DFT results

ZrPt3Ge2Si2 in Pm by GGA-PBEsol => mean distance between the Pt site and its first-shell neighbors 2.508 angstrom
hafnium zirconium platinum arsenide (HfZr2Pt4As4) in Pm by r²SCAN => mean distance between the Pt site and its first-shell neighbors 2.798 angstrom
Pt5S5O3 in Cm by r²SCAN => mean distance between the Pt site and its first-shell neighbors 2.304 angstrom
platinum selenide (Pt3Se4) in C2/m by r²SCAN => mean distance between the Pt site and its first-shell neighbors 2.671 angstrom
Zr2Pt7 intermetallic in C2/m by GGA-PBEsol => mean distance between the Pt site and its first-shell neighbors 2.791 angstrom
HfPt3Si4 in Pm by GGA-PBEsol => mean distance between the Pt site and its first-shell neighbors 2.564 angstrom